With HSE06 with spin–orbit coupling, we obtain for n-type conduction in GaTe₃Y (Ama2, orthorhombic) a highest power factor normalised by the relaxation time at 300 K of 6.7 ×10¹⁰ W/(m K² s), a highest power factor normalised by the relaxation time at 600 K of 20 ×10¹⁰ W/(m K² s) and a highest power factor normalised by the relaxation time at 900 K of 34 ×10¹⁰ W/(m K² s).